We ran HSE06@PBE on BaCO₃ (Pnma) and found that its computed VBM–CBM gap is 6.07 eV.